Simulation summary

CH2CH + O → C2H2 + OH reaction with all species adsorbed on Ir(100) by RPBE//rev-vdW-DF2 (remark: not checked against measurements) -> ΔE_rxn (species adsorbed separately) -0.81 eV
Pt3 cluster adsorbed on clean RuO2(110), unreacted adsorbed state by r2SCAN+rVV10 (remark: this method missed its lab check; the slab's magnetism may be an artefact) -> energy of the non-flat (heaped or upright) geometry referenced to the flat-lying geometry 0.50 eV